Calculated properties

Mn-doped Ir Σ5 (210)[001] symmetric tilt grain boundary (fcc) (Γ = 1/0.83 atoms/nm²) was studied in PBEsol (remark: the same calculation in r2SCAN missed its lab check), where its solute binding energy at the most stable site relative to a substitutional site in bulk Ir, negative if bound equals 0.23 eV.